{"compound": "interstitial O atom beneath the W(110) surface", "system": "weakest-bound of 3 O_ads per cell (5.3 nm⁻²) taken to its lowest-energy O_sub site ≤ 2.15 Å deep, the rest remaining O_ads", "method": "r2SCAN+rVV10 on rescaled rev-vdW-DF2 geometries", "remark": "the same calculation in rev-vdW-DF2 missed its lab check on pure metals; metastable, as a structure with another adatom moved lies lower", "energy relative to the adsorbed state O* [eV]": 4.37}